Q: What does r2SCAN with semicore states give for an O atom (bonded to 2 In and 2 Zn at 2.00 to 2.20 Å) in amorphous multicomponent oxide with In, Ga and Zn cations in a mole ratio of 1:1:4 (quenched, defect-free, sample ID 6) (remark: such values missed their lab check; a learned potential made the glass)?
A: The C_Q(¹⁷O) is 2.36 MHz.

Task: estimate the HSE06 on r2SCAN geometries result for an O atom (bonded to 4 Zn; 2.97 Å from the defect) at interstitial H (charge -1; as H on metal; nearest metals Zn at 1.7 Å, Zn at 1.7 Å, Zn at 2.5 Å, Zn at 2.7 Å and In at 3.0 Å) in amorphous multicomponent oxide with In, Ga and Zn cations in a mole ratio of 2:1:3 (remark: such values missed their lab check; a learned potential made the glass; usually not the lowest form at this charge; includes a lasting rearrangement of the glass).
Answer: C_Q(¹⁷O) -2.88 MHz

Q: What does LAK on r2SCAN geometries give for an O atom (bonded to 2 In and 1 Ga; to 3 In and 1 Ga without the defect; 3.05 Å from the defect) at an O vacancy holding two H (charge +2; as one H on metal and a hydroxyl; the missing O was bonded to 1 In and 2 Ga; nearest metals Ga at 1.9 Å, Ga at 2.2 Å, In at 2.8 Å, In at 3.4 Å and In at 3.5 Å) in amorphous In-Ga-Zn oxide (In:Ga:Zn = 3:1:1) (remark: such values missed their lab check; a learned potential made the glass)?
A: The C_Q(¹⁷O) is 3.35 MHz.

Q: What does LAK on r2SCAN geometries give for an O atom (neighbours Zn at 1.90 Å (which has 4 O), Zn at 2.01 Å (5 O), In at 2.06 Å (5 O); 3.16 Å from the defect) at an O vacancy holding one H (charge -1; as H on metal; the missing O was bonded to 3 In and 1 Zn; nearest metals Zn at 1.7 Å, In at 1.9 Å, In at 2.7 Å, Zn at 3.1 Å and In at 3.2 Å) in amorphous multicomponent oxide with In, Ga and Zn cations in a mole ratio of 5:1:6 (remark: such values missed their lab check; a learned potential made the glass; metals trap two of the electrons, and in HSE06 such forms are almost never as stable as charge +1)?
A: The C_Q(¹⁷O) is -2.69 MHz and the quadrupole asymmetry parameter η is 0.74.

Q: What does LAK on r2SCAN geometries give for an O atom (bonded to 3 In; 3.10 Å from the defect) at interstitial H (charge +1; as a hydroxyl; nearest metals Ga at 2.6 Å, In at 2.6 Å, In at 2.8 Å, In at 3.0 Å and In at 3.3 Å) in amorphous multicomponent oxide with In, Ga and Zn cations in a mole ratio of 4:1:1 (remark: such values missed their lab check; a learned potential made the glass; the structure isn't a minimum in HSE06; includes a lasting rearrangement of the glass)?
A: The C_Q(¹⁷O) is 3.86 MHz.

Q: What does r²SCAN give for an O atom (bonded to 1 In, 1 Ga and 2 Zn; to 1 In and 2 Zn without the defect; 3.12 Å from the defect) at interstitial H (charge +1; as a hydroxyl; nearest metals Zn at 2.5 Å, Zn at 2.6 Å, In at 2.8 Å, In at 2.8 Å and In at 3.2 Å) in amorphous multicomponent oxide with In, Ga and Zn cations in a mole ratio of 2:1:2 (remark: such values missed their lab check; a learned potential made the glass; includes a lasting rearrangement of the glass)?
A: The C_Q(¹⁷O) is -2.79 MHz and the quadrupole asymmetry parameter η is 0.68.

Task: estimate the r²SCAN result for an O atom (bonded to 1 Ga and 2 Zn; 3.84 Å from the defect) at interstitial H (charge -1; as H on metal; nearest metals Zn at 1.7 Å, Zn at 1.8 Å, Zn at 2.8 Å, Zn at 3.3 Å and Zn at 3.4 Å) in amorphous Ga-Zn-O with Ga:Zn = 1:5 (remark: such values missed their lab check; a learned potential made the glass; usually not the lowest form at this charge).
Answer: C_Q(¹⁷O) 5.14 MHz and quadrupole asymmetry parameter η 0.46

Task: estimate the r²SCAN result for an O atom (bonded to 2 In, 1 Ga and 1 Zn; 3.35 Å from the defect) at an O vacancy holding one H (charge -1; as H on metal; the missing O was bonded to 1 In, 1 Ga and 2 Zn; nearest metals Zn at 1.3 Å, Ga at 1.9 Å, Zn at 1.9 Å, In at 2.6 Å and Ga at 3.2 Å) in amorphous InGaZnO4 (cooled at 3 K/ps) (remark: such values missed their lab check; a learned potential made the glass; it may ionize in a larger cell; metals trap two of the electrons, and in HSE06 such forms are almost never as stable as charge +1).
Answer: C_Q(¹⁷O) 5.24 MHz and quadrupole asymmetry parameter η 0.59

Task: estimate the LAK on r2SCAN geometries result for an O atom (bonded to 3 In and 1 Ga; 2.89 Å from the defect) at interstitial H (charge -1; as H on metal; nearest metals In at 1.8 Å, Zn at 2.7 Å, In at 2.9 Å, In at 3.3 Å and Ga at 3.3 Å) in amorphous multicomponent oxide with In, Ga and Zn cations in a mole ratio of 10:1:1 (remark: such values missed their lab check; a learned potential made the glass; the structure isn't a minimum in HSE06; usually not the lowest form at this charge).
Answer: C_Q(¹⁷O) -2.27 MHz

Q: What does LAK on r2SCAN geometries give for an O atom (bonded to 2 Ga and 1 Zn at 1.84 to 1.96 Å) (the higher in coupling of 2 such) in amorphous Ga-Zn-O with Ga:Zn = 2:1 (quenched, defect-free, sample ID 8) (remark: such values missed their lab check; a learned potential made the glass)?
A: The C_Q(¹⁷O) is 5.18 MHz.

Q: What does LAK on r2SCAN geometries give for an O atom (bonded to 1 In and 3 Zn; to 1 In and 2 Zn without the defect; 2.74 Å from the defect) at an O vacancy (charge 0; the missing O was bonded to 4 Zn; nearest metals Zn at 1.6 Å, Zn at 1.8 Å, Zn at 1.9 Å, Zn at 2.1 Å and Zn at 3.5 Å) in amorphous In-Zn-O with In:Zn = 1:3 (remark: such values missed their lab check; a learned potential made the glass)?
A: The C_Q(¹⁷O) is 4.91 MHz.

Task: estimate the LAK on r2SCAN geometries result for an O atom (bonded to 1 In and 3 Ga at 1.93 to 2.25 Å) in amorphous multicomponent oxide with In, Ga and Zn cations in a mole ratio of 1:4:1 (quenched, defect-free, sample ID 5) (remark: such values missed their lab check; a learned potential made the glass).
Answer: C_Q(¹⁷O) 3.40 MHz

Q: What does LAK on r2SCAN geometries give for an O atom (bonded to 3 Ga at 1.86 to 1.89 Å) in amorphous multicomponent oxide with In, Ga and Zn cations in a mole ratio of 1:2:1 (quenched, defect-free, sample ID 5) (remark: such values missed their lab check; a learned potential made the glass)?
A: The C_Q(¹⁷O) is 5.28 MHz.

Q: What does HSE06 on r2SCAN geometries give for an O atom (bonded to 4 In and 1 Zn; to 3 In and 1 Zn without the defect; 3.08 Å from the defect) at an O vacancy (charge 0; the missing O was bonded to 4 In; nearest metals In at 2.0 Å, In at 2.1 Å, In at 2.2 Å, In at 2.6 Å and Ga at 3.5 Å) in amorphous multicomponent oxide with In, Ga and Zn cations in a mole ratio of 3:1:2 (remark: such values missed their lab check; a learned potential made the glass; includes a lasting rearrangement of the glass)?
A: The C_Q(¹⁷O) is 3.14 MHz.

Q: What does LAK on r2SCAN geometries give for an O atom (bonded to 2 Ga and 1 Zn; 1.99 Å from the defect) at interstitial H (charge -1; as a hydroxyl; nearest metals Zn at 2.3 Å, Zn at 2.4 Å, Ga at 2.5 Å, Ga at 2.6 Å and Zn at 2.7 Å) in amorphous multicomponent oxide with In, Ga and Zn cations in a mole ratio of 2:3:1 (remark: such values missed their lab check; a learned potential made the glass; metals trap two of the electrons, and in HSE06 such forms are almost never as stable as charge +1)?
A: The C_Q(¹⁷O) is 5.37 MHz.

Q: What does HSE06 on r2SCAN geometries give for an O atom (bonded to 2 In, 1 Ga and 1 Zn; 2.86 Å from the defect) at interstitial H (charge -1; as H on metal; nearest metals In at 1.8 Å, In at 2.1 Å, In at 2.8 Å, Ga at 3.1 Å and In at 3.2 Å) in amorphous multicomponent oxide with In, Ga and Zn cations in a mole ratio of 2:1:1 (remark: such values missed their lab check; a learned potential made the glass; usually not the lowest form at this charge)?
A: The C_Q(¹⁷O) is -3.40 MHz.